Simulation summary

1. double perovskite strontium gallium tantalate (Fm-3m, no. 225): r²SCAN mean Bader basin volume (Sr) 15.8 Å³, mean Bader basin volume (Ga) 6.7 Å³, mean Bader basin volume (Ta) 8.6 Å³, mean Bader basin volume (O) 12.7 Å³